Computed values

formula  space group  functional  result
SrLa₂S₂F₄  I4/mmm  HSE06  lowest optical phonon at the zone centre (negative if imaginary) 72.44 cm⁻¹
Mo₄TeSSe₆  Cm  r2SCAN+D3(BJ)  volume 20.7 Å³/atom
WHfS₄  P6̄m2  r2SCAN+rVV10  calculated band gap 0.00 eV
Ti₅Ta  Cmmm  optB88-vdW  density of states within about 0.2 eV of the Fermi level 2.072 states/eV per atom